The band of the bend of CH bonded to three Si (mixed with the antisymmetric Si-C stretch of CH bonded to three Si; 11 modes per cell) on 4H-SiC(000-1), with one H on each top C atom (1.0 nm² cell) was studied in r²SCAN+rVV10 (remark: not checked against measurements), where its out-of-plane IR intensity per cell equals 0.0 km/mol. The band of the Si-H stretch of SiH bonded to three Si (3 modes per cell) at the reacting site after the step AsH3(g) → AsH2* + H* (at two bonded surface atoms (bare Si and bare Si)) on Si(110) surface with all other sites capped by H (supercell cross-section 1.3 nm²) was studied in rev-vdW-DF2 (remark: not checked against measurements; the product may have lower forms), where its out-of-plane IR intensity per cell equals 21 km/mol. Within rev-vdW-DF2, the band of the O-H stretch of OH bonded to Ga (one mode per cell) at the reacting site after the step H2O(g) → OH* + H* (at two bonded surface atoms (bare Ga and bare N)) on clean GaN(10-10) (1.3 nm² cell) (remark: not checked against measurements; the product may have lower forms) is found to have an out-of-plane IR intensity per cell of 0.9 km/mol. Within r²SCAN+rVV10, the band of the Si-O stretch of OH bonded to Si (mixed with the motion of the slab's own bonds; the higher in wavenumber of 2 such; one mode per cell) at the reacting site after the step O-H* + HfCp(NMe2)3 → O-Hf(C5H5)(NMe2)2* + HNMe2 on hydroxylated α-cristobalite SiO$_2$(101) (single silanols, 4.9 OH/nm²) (supercell cross-section 1.6 nm²) (remark: not checked against measurements; the product may have lower forms) is found to have an out-of-plane IR intensity per cell of 87 km/mol. Within r²SCAN+rVV10, the band of the O-Si stretch of SiH3 bonded to O (mixed with the antisymmetric deformation of SiH3 bonded to O; skeletal bend at Al bonded to six O; one mode per cell) at the reacting site after the step O-H* + SiH3(NSi2H6) → O-SiH3* + disilazane on hydroxylated (0001) surface of α-Al$_2$O$_3$ at a bridging OH coverage of 15.3 nm⁻² (supercell cross-section 1.4 nm²) (remark: not checked against measurements; the product may have lower forms) is found to have an out-of-plane IR intensity per cell of 61 km/mol. Within r²SCAN+rVV10, the band of the N-H stretch of NH bonded to Al and Hf (one mode per cell) at the reacting site after the step N-H* + Hf(NMe2)4 → N-Hf(NMe2)3* + HNMe2 on AlN(10-10), with one NH2 on each top Al and one H on each top N (0.9 nm² cell) (remark: not checked against measurements; noisy force constants; the product may have lower forms) is found to have an out-of-plane IR intensity per cell of 0.7 km/mol. Within PBEsol, the band of the bend of SiH bonded to Ge and two Si (mixed with the bend of SiH bonded to two Ge and Si; 2 modes per cell) on H-saturated Si$_{0.5}$Ge$_{0.5}$(100)-(2×1) with one H per dimerized surface atom (supercell cross-section 1.2 nm²) (remark: not checked against measurements; one random arrangement of the alloy; rough, from few k-points) is found to have a per-cell infrared absorption intensity summed over x and y in the surface plane of 290 km/mol. Within PBEsol, the band of the O-H stretch of hydrogen-bonded OH bonded to two Hf (2 modes per cell) at the reacting site before the step O-H* + SiMe3(NMe2) → O-SiMe3* + HNMe2 on hydroxylated monoclinic HfO2(-111), with 2.3 terminal OH and 2.3 bridging OH per nm² (1.3 nm² cell) (remark: not checked against measurements; rough, from few k-points) is found to have a per-cell infrared absorption intensity summed over x and y in the surface plane of 5000 km/mol. The band of the in-plane vibration of H bonded to three Co (the 2nd highest in wavenumber of 4 such; 19 modes per cell) on Co(0001), with a full layer of H in fcc hollows (0.8 nm² cell) was studied in PBEsol (remark: not checked against measurements), where its out-of-plane IR intensity per cell equals 0.4 km/mol. The band of the symmetric Ru-F stretch of F bonded to three Ru (one mode per cell) at the reacting site before the step F* + BF2* → BF3 (earlier: BF3 dissociates at its bond to F) on clean Ru(0001) surface (supercell cross-section 1.0 nm²) was studied in r²SCAN+rVV10 (remark: not checked against measurements), where its out-of-plane IR intensity per cell equals 5.4 km/mol. Within rev-vdW-DF2, the band of the As-H stretch of AsH bonded to three Ga (6 modes per cell) on GaAs(110), with one OH on each top Ga and one H on each top As (1.4 nm² cell) (remark: not checked against measurements) is found to have an out-of-plane IR intensity per cell of 13 km/mol. Within PBEsol, the band of the antisymmetric Si-N stretch of N bonded to Hf and two Si (3 modes per cell) at the reacting site after the step HfCl4 → HfCl3* + Cl* on adsorbate-free β-Si$_3$N$_4$(0001) surface (supercell cross-section 1.5 nm²) (remark: not checked against measurements; the product may have lower forms; rough, from few k-points) is found to have a per-cell infrared absorption intensity summed over x and y in the surface plane of 2700 km/mol.